First-principles data

* Co(CH₂CHCH₂)(CO)₂* fragmentation step giving Co(CO)₂* + CH₂CHCH₂* on a CoSi₂(110) slab with an Co/Si mixed termination: rev-vdW-DF2 (remark: the barrier may be too low, as DFT didn't follow the whole path) transition-state Co–C bond length for the bond being broken 2.78 Å, magnitude of the TS imaginary frequency with the slab atoms held fixed 54 cm-1, net adsorbate charge at the transition state from Bader analysis -0.78 e, ΔZPE‡ (forward) -0.03 eV